Computed values

1. Rb₄HFBr₂ (P2/m): DD-RSH-CAM theoretical band-gap energy 6.86 eV